Computed values

Task: estimate the LDA result for AlCaNi4 in F-43m, No. 216.
Answer: density of states within about 0.2 eV of the Fermi energy 0.740 states/eV per atom

Q: What does r²SCAN give for AuLa2Si in Pmmm, No. 47?
A: The volume per atom is 26.1 Å³ per atom.